## sulfur substituting for silicon with added hydrogen close to the interface between Si4O5N2 and Si(001), d_int = 2.9 Å (in Si, from interface #1)
HSE06 hybrid DFT results
remark: one site in one model; shallow levels aren't counted
stable charge state q for EF = EV (Si): 1 e
stable charge state at the Si CBM: 0.00 e

## Si monovacancy near the interface between SiO2 and Si(111), depth 0.7 Å in Si (interface 2), 1 O + 3 Si coordination
HISS results
remark: one site in one model; shallow levels aren't counted
stable charge state q for EF = EV (Si): 1 e
stable charge state at the Si CBM: -1 e